{"formula": "CoNi₂Ga", "sg": "P4/mmm", "xc": "hybrid DFT (HSE06)", "net spin moment [Bohr magnetons per atom]": 0.7}